First-principles data

amorphous-phase Ga₂O₃, Ga atom (neighbours O at 1.81, 1.85, 1.87 and 1.88 Å; nearest metal Ga at 2.81 Å; 2.11 Å from the defect) at an O vacancy (charge +2; the missing O was bonded to 3 Ga; nearest metals Ga at 2.1 Å, Ga at 2.2 Å, Ga at 3.0 Å, Ga at 3.1 Å and Ga at 3.3 Å) / r2SCAN (remark: not checked against measurements; a learned potential made the glass; without the cell's charged background, about 0.2 eV higher per unit of positive charge; with the core hole its sign may differ) / initial-state Ga 1s binding-energy shift (relative to its element's mean in the defect-free film) 0.61 eV / initial-state Ga 1s binding-energy shift (relative to the same atom without the defect) 0.73 eV